ωB97M-V//ωB97X-D3(BJ) gives gaseous IrO2H2 (name: dihydridodioxoiridium) (remark: a ground state's spin is unsure) a Ir 5d share of the extra electron's orbital in the relaxed anion of 46 %, a O 2p share of the extra electron's orbital in the relaxed anion of 41 %, a H 1s share of the extra electron's orbital in the relaxed anion of 9 % and a root-mean-square radius of the extra electron's orbital in the relaxed anion of 1.6 Å.
ωB97M-V//ωB97X-D3(BJ) predicts that gaseous Ir(PF3) (name: (trifluorophosphine)iridium) (remark: a ground state's spin is unsure) has a Ir 5d share of the extra electron's orbital in the relaxed anion of 98 % and a root-mean-square radius of the extra electron's orbital in the relaxed anion of 1.2 Å.